ωB97M-V//ωB97X-D3(BJ) predicts that gaseous SiH2(Me-amd) (name: (N,N'-dimethylacetamidinato)dihydridosilicon) (remark: not checked against measurements) has an adiabatic electron affinity of 1.60 eV. HSE06+rVV10 on r2SCAN+rVV10 geometries gives single Ni atom on freestanding 1H-WS2 monolayer with an S divacancy formed by removing the top and bottom S atoms of one column (remark: the same calculation in r2SCAN+rVV10 missed its lab check) a binding energy (at its deepest site, against the free atom, positive if bound) of 3.26 eV, an energy relative to the free atom (at the transition state for passing through) of -0.20 eV, an energy relative to an adatom on the pristine sheet (at its deepest site) of -1.18 eV and an energy relative to an adatom on the pristine sheet (at the transition state for passing through) of 1.88 eV. r²SCAN predicts that the vacancy–chlorine complex (V_Si–Cl_i) in silicon (net spin 1 μB at charge +2 and 0 μB at charge +1) (remark: may be a broken-symmetry spin state; one charge would lose its carrier to a band; this method missed its lab check) has a transition level above valence band (+2/+1) of -0.06 eV and a transition level below conduction band (+2/+1) of 0.84 eV. RPBE//r2SCAN+rVV10 predicts that the etch step *W + *OH + HF(g) → *W-F + H2O(g) (HF turning OH into H2O; once the site has reacted with 1 HF) on W(110), with half a layer of O in threefold hollows (2×1) (1.13 nm² cell) (remark: not checked against measurements) has an activation barrier (from the adsorbed state) of 0.52 eV, a transition-state energy (relative to the separated reactants) of 0.26 eV and a reverse barrier (from the adsorbed products) of 0.45 eV. PBEsol predicts that the band of the O-H stretch of OH bonded to two Hf (one mode per cell) at the reacting site after the step Hf-O-H* + HfCl4 → Hf-O-HfCl3* + HCl (earlier: HfCl4 binds at O-H and loses Cl as HCl, then H2O replaces the grafted group's Cl with OH, releasing HCl (three times)) on OH-terminated α-cristobalite SiO2(101) with 4.9 single Si-OH groups per nm² (1.6 nm² cell) (remark: the product may have lower forms) has a mean length of the stretching bonds of 0.973 Å. LAK + Boltzmann transport with a constant mean free path predicts that LiBaGe2 (Pnma, #62) (r2SCAN structure, axes b < a < c) (remark: the same calculation in r2SCAN missed its lab check; the mean Hall coefficient's sign depends on the scattering that is assumed; so anisotropic that a polycrystal's value can lie far from the mean) has an ordinary weak-field Hall coefficient at 295 K (negative if electron-like) (field along a) of -3.35 ×10⁻¹⁰ m³/C, an ordinary weak-field Hall coefficient at 295 K (negative if electron-like) (field along b) of -3.26 ×10⁻¹⁰ m³/C, an ordinary weak-field Hall coefficient at 295 K (negative if electron-like) (field along c) of -0.041 ×10⁻¹⁰ m³/C and an ordinary weak-field Hall coefficient at 295 K (negative if electron-like) (averaged over directions) of -2.22 ×10⁻¹⁰ m³/C. PBE0-D3(BJ)//ωB97X-D3(BJ) predicts that the gas-phase dissociative electron attachment e⁻ + GaHMeCl → GaHCl⁻ + CH3 (remark: not checked against measurements) has a thermochemical threshold energy at 0 K of 1.22 eV. DD-RSH-CAM gives carbon on the fluorine site in rutile magnesium fluoride (P4_2/mnm, #136) (remark: the host's gap may be too wide) a transition level above valence band (-1/-2) of 12.75 eV, a transition level below conduction band (-1/-2) of 1.46 eV, a transition level above valence band (-2/-3) of 13.08 eV and a transition level below conduction band (-2/-3) of 1.13 eV. detailed balance with unit sticking on rev-vdW-DF2 predicts that adsorbed SiBrCl3 on Si-terminated C54-TiSi2(111) (remark: this method missed its lab check on binding energies) has a log10 of the desorption rate constant in s⁻¹ (200 °C) of 12.8, a log10 of the desorption rate constant in s⁻¹ (300 °C) of 13.3 and a log10 of the desorption rate constant in s⁻¹ (400 °C) of 13.7. HSE06 predicts that fluorine on the oxygen site in polar orthorhombic hafnia (Pca2_1, #29) (charge 0, spin 1/2, on the O site with 3 Hf at a mean 2.10 Å, about C1 symmetry, nucleus: Hf with 6 O at 2.06 to 2.38 Å and 1 F at 2.19 Å, with the most spin) (remark: hardly checked against measurements for such a metal; this charge is never the stable one; the electron may be partly the host's own; the orbital term is left out, and may be large; the isotropic part lacks core polarization) has an isotropic ¹⁷⁷Hf hyperfine coupling a of -10.1 MHz and an axial ¹⁷⁷Hf hyperfine coupling b (A∥ = a + 2b) of 6.59 MHz. ωB97M-V//r2SCAN+rVV10 gives thiophene adsorbed on bare Ge(100), with buckled dimers (p(2×2)) (coverage 0.78 per nm², intact) (remark: the same calculation in r2SCAN+rVV10 missed its lab check) an adsorption energy (negative if bound) of -1.32 eV. PBEsol ΔSCF on r2SCAN+rVV10 geometries predicts that a surface Ti atom (bonded to 5 N, and to O of the adsorbate; 0.1 Å above the adsorbate-free surface's top heavy atom; one of 2 alike) beside intact adsorbed MoO2Cl2 on pristine TiN (100) facet (coverage 0.86 per nm²) (remark: its lab check passed, but had no case like this) has a core-level Ti 2p3/2 binding-energy shift (relative to the substrate's own line) of 0.36 eV. transition-state theory on ωB97M-V//r2SCAN+rVV10 gives the reaction [C4H10O3P]H* + Ru(EtCp)2 → [C4H10O3P]Ru(EtCp)* + EtCpH (Ru(EtCp)2 = bis(ethylcyclopentadienyl)ruthenium) at a full inhibitor layer of butylphosphonic acid (bound by BuPO3H2 + OH* → PC4H10O3* + H2O; 4.5 per nm²) on hydroxylated monoclinic ZrO2 (-111) surface with a bridging OH density of 4.5 nm⁻² (1.33 nm² cell, gas at 10 Pa) (remark: not checked against measurements; the reference layer relaxed to a lower form; with estimated vibrations) a Arrhenius activation energy of the reaction from the adsorbed state (250 °C) of 3.18 eV, a log10 of the rate constant of the reaction from the adsorbed state in s⁻¹ (250 °C) of -18.2, a log10 of the reverse rate constant in s⁻¹ (250 °C) of 3.6, a Arrhenius activation energy of desorption of the gaseous product (250 °C) of 0.94 eV, a log10 of the rate constant of desorption of the gaseous product in s⁻¹ (250 °C) of 7.3 and a log10 of the reaction probability per collision (250 °C) of -28.1. a collision-limit estimate on r2SCAN-D4//PBE0-D3(BJ) gives the gas-phase reaction Zn(NMe2)(OH) → Zn(OH) + NMe2 (remark: not checked against measurements) a log10 of an upper bound on the high-pressure rate constant in s⁻¹ (200 °C) of -10.0, a log10 of an upper bound on the high-pressure rate constant in s⁻¹ (300 °C) of -5.0 and a log10 of an upper bound on the high-pressure rate constant in s⁻¹ (400 °C) of -1.6. r2SCAN + spin-orbit coupling predicts that B2 RuGa (Pm-3m, #221) (remark: not checked against measurements) has a Fermi surface area summed over both spins of 51.5 Å⁻², a mean Fermi velocity of 6.81 ×10⁵ m/s and a density of states at the Fermi level of 0.870 states/(eV atom). When ScF3 (Pm-3m) is measured, the formation enthalpy is -1648 kJ/mol (298 K). rev-vdW-DF2 gives rhombohedral scandium trifluoride (R-3c, #167) (remark: not checked against measurements; has imaginary modes) a formation energy of -4.06 eV per atom. r²SCAN gives polar orthorhombic (Pca21) ZrO2 with Y on 12.5% of the cation sites and Ta on 12.5% of the cation sites (stress-free, one quasi-random Zr24Y4Ta4O64 cell, uniform polarization reversal through the tetragonal structure) (remark: the same calculation in r2SCAN+rVV10 missed its lab check; real films switch at far lower fields) an intrinsic coercive field from the path's steepest slope (forward) of 7.0 MV/cm and an intrinsic coercive field from the path's steepest slope (backward) of 8.2 MV/cm. optB88-vdW//rev-vdW-DF2 gives the dissociation of adsorbed Al(C2H5)Cl into adsorbed Al(C2H5) and Cl on the Al/Co-terminated CoAl(110) surface (remark: this method puts whole depositions too far uphill) a reaction energy (each species adsorbed separately) of -0.18 eV. HSE06 on r2SCAN geometries gives an O atom (neighbours Ga at 1.93 Å (which has 5 O), In at 2.18 Å (6 O), In at 2.19 Å (7 O), In at 2.36 Å (6 O); 2.48 Å from the defect) at interstitial H (charge -1; as H on metal; nearest metals Ga at 1.7 Å, In at 2.0 Å, Ga at 2.7 Å, In at 3.3 Å and In at 3.3 Å) in amorphous In-Ga oxide (In:Ga = 1:1) (remark: such values missed their lab check; a learned potential made the glass; usually not the lowest form at this charge; the sign means little, as η is near 1) a quadrupole coupling C_Q of ¹⁷O of -1.73 MHz and a field-gradient asymmetry η of 0.83. r²SCAN predicts that an O atom (bonded to 1 In and 2 Ga; 4.00 Å from the defect) at an O vacancy (charge 0; the missing O was bonded to 1 In, 1 Ga and 2 Zn; nearest metals Ga at 1.7 Å, In at 1.8 Å, Zn at 2.5 Å, Zn at 2.6 Å and Ga at 3.4 Å) in a-InGaZnO4 cooled at a rate of 270 × 10¹² K/s (remark: not checked against measurements; a learned potential made the glass; with the core hole its sign may differ) has an initial-state O 1s binding-energy shift (relative to its element's mean in the defect-free film) of 0.70 eV and an initial-state O 1s binding-energy shift (relative to the same atom without the defect) of 0.02 eV. LAK + defect scattering theory predicts that off-center F on Si's site in CoSi2 (Fm-3m) (remark: not checked against measurements) has a residual resistivity in the dilute limit of 17.8 μΩ cm per at.%. HSE06 gives a silicon interstitial in 3C-silicon carbide (F-43m, #216) (3C polytype, charge +1, spin 1/2, about Cs symmetry, nucleus: Si with 3 C at 1.75 to 1.95 Å and 4 Si at 2.14 to 2.48 Å, part of the defect and with the most spin) (remark: this charge is never the stable one; the state is in doubt) a net spin on the atom (in its Voronoi cell) of 0.334 electrons, a net s spin on the atom (in its PAW sphere) of 0.064 electrons, a net p spin on the atom (in its PAW sphere) of 0.145 electrons and a net d spin on the atom (in its PAW sphere) of 0.007 electrons. r²SCAN gives wurtzite Al0.67Sc0.33N co-doped with Ti on 4.17% of cation sites and C on 4.17% of anion sites (stress-free, one quasi-random Al30Sc16Ti2C2N46 cell, uniform polarization reversal through the layered hexagonal structure) (remark: not checked against measurements) a switching barrier of 81.1 meV per formula unit, an energy of the reversed state relative to the start, with the dopants left in place of 9.3 meV per formula unit and a spontaneous polarization (half the charge switched along c) of 106.6 μC/cm². transition-state theory on rev-vdW-DF2//r2SCAN+rVV10 predicts that the reaction O-H* + Hf(NMe2)4 → O-Hf(NMe2)3* + HNMe2 (Hf(NMe2)4 = tetrakis(dimethylamido)hafnium) at a full inhibitor layer of (dimethylamino)trimethylsilane (bound by SiMe3(NMe2) + H* → SiC3H9* + C2H7N; 2.7 per nm²), less one molecule per cell, on native oxide of molybdenum, modeled as amorphous MoO3 with 4.1 OH per nm² (1.46 nm² cell, gas at 10 Pa) (remark: not checked against measurements; from a constrained structure, not a true saddle; its electronic state is in doubt; one patch of a glass that a learned potential made; the true top may be higher; with estimated vibrations) has a Arrhenius activation energy of the reaction from the adsorbed state (250 °C) of 0.77 eV, a log10 of the rate constant of the reaction from the adsorbed state in s⁻¹ (250 °C) of 5.2, a log10 of the reverse rate constant in s⁻¹ (250 °C) of 3.9 and a log10 of the reaction probability per collision (250 °C) of -4.8.